| compound | case | method | remark | initial-state O 1s core-level binding energy shift relative to the O average in the defect-free film [eV] | ΔE_B(O 1s, initial state) with respect to the same site in the defect-free cell [eV] |
|---|---|---|---|---|---|
| amorphous In-Ga oxide (In:Ga = 1:5) | O atom (bonded to 1 In and 2 Ga; 3.14 Å from the defect) at an O vacancy (charge 0; the missing O was bonded to 1 In and 2 Ga; nearest metals Ga at 1.3 Å, Ga at 1.4 Å, In at 2.6 Å, Ga at 3.3 Å and In at 3.7 Å) | r2SCAN meta-GGA | not checked against measurements; a learned potential made the glass; with the core hole its sign may differ | -0.48 | -0.05 |
| amorphous In-Zn oxide (In:Zn = 5:1) | O atom (bonded to 4 In; 3.20 Å from the defect) at an O vacancy holding two H (charge +2; as one H on metal and a hydroxyl; the missing O was bonded to 2 In and 1 Zn; nearest metals Zn at 1.9 Å, In at 2.3 Å, In at 2.5 Å, Zn at 2.7 Å and In at 3.4 Å) | r2SCAN meta-GGA | not checked against measurements; a learned potential made the glass; without the cell's charged background, about 0.2 eV higher per unit of positive charge; with the core hole its sign may differ | 0.01 | -0.07 |